Simulation summary

Pd6GeSi2 (P-6, No. 174) by DFT-r2SCAN → cell length a 6.552 Å, length of lattice vector c 3.503 Å, D_calc 9.781 g cm⁻³, mean nearest-neighbor separation 2.483 Å